Simulation summary

Formula & System & Theory & Remark & Result \\
\hline
a free-standing (010) film of 6 cation layers cut from polar orthorhombic (Pca21) ZrO2 & polar axis c, with 4 H2O taken up on each face per 27 Å² cell & r²SCAN+rVV10 & not checked against measurements & energy relative to the bulk monoclinic (P21/c) phase and free H2O at 0 K -234.9 meV per cation; energy of the crystal that it was cut from relative to the bulk monoclinic (P21/c) phase 34.8 meV per cation \\
freestanding (001)-oriented monoclinic Hf$_{0.5}$Zr$_{0.5}$O$_{2}$ (P21/c) thin film with a thickness of 6 cation layers & 1 H$_{2}$O adsorbed on each side of the slab per 27 Å² cell, alternating Hf and Zr cation planes & LDA on r²SCAN+rVV10 geometries & not checked against measurements & energy relative to the bulk monoclinic (P21/c) phase and free H2O at 0 K 103.0 meV per cation; energy of the crystal that it was cut from relative to the bulk monoclinic (P21/c) phase 0.3 meV per cation \\
freestanding (100)-oriented monoclinic HfO$_{2}$ (P21/c) thin film with a thickness of 6 cation layers & 1 H$_{2}$O adsorbed on each surface per 27 Å² cell & PBEsol on r²SCAN+rVV10 geometries & not checked against measurements & energy relative to the bulk monoclinic (P21/c) phase and free H2O at 0 K 201.2 meV per cation \\